r2SCAN run on amorphous Ga-Zn-O with Ga:Zn = 1:5, 12 Ga atoms, melt-quench model no. 3, without defects (remark: not checked against measurements; a learned potential made the glass) finished: average initial-state Ga 1s binding energy shift of the 11 atoms coordinated by 4 O, relative to the average over all Ga atoms = -0.01 eV